DFT results

HSE06 predicts that the (010) surface of Pb5S2SeTe2 [C2/m] (6.5 Å thin film) has an electron affinity of 4.10 eV. PBEsol gives Tl6Cd2BiSb [Pm] a density of states within about 0.4 eV of the Fermi level of 0.474 states/eV per atom and a highest zone-centre vibration of the computed cell of 87.78 cm⁻¹.